DFT results

r2SCAN meta-GGA run on GaCoFe (space group No. 164) finished: magnetization M = 1.31 μ_B/atom
HSE06 hybrid DFT run on Cu3TaSe3S (space group R3m) finished: magnetization M = 0.00 μ_B/atom
r2SCAN meta-GGA run on MnAl3 (space group I4/mmm) finished: magnetization M = 0.00 μ_B/atom
r2SCAN meta-GGA run on Cu₃RbO₂ (space group No. 164) finished: magnetization M = 0.00 μ_B/atom
r2SCAN+rVV10 run on Nb₂MgBi₂O₉ (space group No. 139) finished: magnetization M = 0.00 μ_B/atom
r2SCAN+U run on Li2Co3NbO8 (space group P63mc) finished: magnetization M = 0.00 μ_B/atom
r2SCAN meta-GGA run on Zn₅Sr (space group No. 62) finished: magnetization M = 0.00 μ_B/atom
HSE06 hybrid DFT run on Ca2MoO4 (space group Pbam) (remark: the magnetic order is undecided) finished: magnetization M = 0.29 μ_B/atom
r2SCAN meta-GGA run on SnZn₃Rh₄ (space group No. 229) finished: magnetization M = 0.00 μ_B/atom
r2SCAN meta-GGA run on Dy₃CS₂ (space group No. 12) (remark: 4f moments left out) finished: magnetization M = 0.00 μ_B/atom
PBE0 run on Nb₂Mg₃O₈ (space group No. 64) finished: magnetization M = 0.00 μ_B/atom
r2SCAN+U run on MnNiZnO₄ (space group No. 74) finished: magnetization M = 0.14 μ_B/atom; vs measured: MnNiZnO4 (spinel, Fd-3m): saturation moment per atom = 0.124 μB